{"formula": "CoFePtNi", "sg": "P4mm", "xc": "WC", "remark": "doubtful: it includes the strain energy of another functional's geometry", "enthalpy of formation [eV per atom]": 0.01}
{"formula": "PbSi", "sg": "I-4m2", "xc": "AM05", "enthalpy of formation [eV per atom]": 0.53}
{"formula": "TaMoIr2Co4", "sg": "Amm2", "xc": "mBEEF", "enthalpy of formation [eV per atom]": -0.25}
{"formula": "HgSnBi2", "sg": "P42/mmc", "xc": "r²SCAN+SOC", "remark": "doubtful: it includes the strain energy of another functional's geometry", "enthalpy of formation [eV per atom]": 0.19}
{"formula": "Sn2GeMgSe4", "sg": "Pm", "xc": "r²SCAN+rVV10", "enthalpy of formation [eV per atom]": -0.60}
{"formula": "ScTiIr2", "sg": "P4/mmm", "xc": "r²SCAN-L", "remark": "doubtful: it includes the strain energy of another functional's geometry", "enthalpy of formation [eV per atom]": -0.98}
{"formula": "IrSn intermetallic", "sg": "R-3m", "xc": "HSE06", "enthalpy of formation [eV per atom]": -0.03}
{"formula": "HfZrO4", "sg": "Cmmm", "xc": "HSE06", "enthalpy of formation [eV per atom]": -3.67}
{"formula": "ordered Hf2.5Ti1.5Ta3", "sg": "Pm", "xc": "HSE06", "remark": "doubtful: it includes the strain energy of another functional's geometry", "enthalpy of formation [eV per atom]": 0.13}
{"formula": "Mg5PbSSe5", "sg": "R3", "xc": "HSE06", "enthalpy of formation [eV per atom]": -1.23}
{"formula": "BeP4Si2Zn", "sg": "Aem2", "xc": "r2SCAN", "enthalpy of formation [eV per atom]": -0.38}
{"formula": "Ruddlesden–Popper Co2La3O7", "xc": "r²SCAN+rVV10", "remark": "doubtful", "enthalpy of formation [eV per atom]": -2.85}
{"formula": "Ag2Ba2O2Te2Zn", "sg": "I4/mmm", "xc": "r²SCAN+D3(BJ)", "enthalpy of formation [eV per atom]": -1.50}
{"formula": "Co3Pd intermetallic", "sg": "P-6m2", "xc": "PET-OMat-S (machine-learned potential)", "enthalpy of formation [eV per atom]": 0.06}
{"formula": "CsH6I", "sg": "R-3m", "xc": "r2SCAN", "enthalpy of formation [eV per atom]": 0.69}
{"formula": "manganese cobalt silicide Mn2CoSi", "sg": "F-43m", "xc": "rSCAN", "enthalpy of formation [eV per atom]": -0.21}
{"formula": "magnesium sodium tin telluride MgNa2SnTe4", "sg": "I-4", "xc": "PBEsol", "enthalpy of formation [eV per atom]": -0.57}
{"formula": "cesium zinc iridium chloride CsZnIrCl6", "sg": "P312", "xc": "SevenNet-l3i5+D3(BJ) (machine-learned potential)", "enthalpy of formation [eV per atom]": -1.13}
{"formula": "B3In2N5", "sg": "I-4m2", "xc": "AM05", "remark": "doubtful: it includes the strain energy of another functional's geometry", "enthalpy of formation [eV per atom]": -0.37}
{"formula": "scandium copper indium oxide Sc2CuInO5", "sg": "P3m1", "xc": "HSE06", "remark": "doubtful: it includes the strain energy of another functional's geometry", "enthalpy of formation [eV per atom]": -2.36}
{"formula": "Y2Cu4Bi5 intermetallic", "sg": "I4/mmm", "xc": "HSE06", "enthalpy of formation [eV per atom]": -0.33}
{"formula": "Fe6Al2GaB6", "sg": "C2/m", "xc": "SevenNet-0 (machine-learned potential)", "enthalpy of formation [eV per atom]": -0.41}
{"formula": "PbBiAsS5", "sg": "P-1", "xc": "SevenNet-0 (machine-learned potential)", "enthalpy of formation [eV per atom]": -0.24}
{"formula": "BaAgIn6 intermetallic", "sg": "P4/mmm", "xc": "PET-MAD-S 1.6 (machine-learned potential)", "enthalpy of formation [eV per atom]": -0.37}